Computed values

DFT-HSE06 run on MgScCu2 in Immm finished: density of states within about 0.4 eV of the Fermi level = 0.540 states/eV per atom
r2SCAN+rVV10 run on MnTi4Zr in P-1 finished: density of states within about 0.4 eV of the Fermi level = 0.875 states/eV per atom
DFT-r2SCAN run on Au4Sc2YLaSi4 in C2/m finished: density of states within about 0.4 eV of the Fermi level = 0.428 states/eV per atom
DFT-PBEsol run on Ag2CuBa3O6 in C2/m finished: density of states within about 0.4 eV of the Fermi level = 0.292 states/eV per atom, shear modulus (Hill average) = 52.05 GPa, Young's modulus (Hill average) = 133.2 GPa, highest zone-centre vibration of the computed cell = 478.9 cm⁻¹, energy of mixing from BaCuO2 and BaAgO2 in the P4/mmm structure = -6.639 meV/atom, Poisson's ratio (Hill average) = 0.280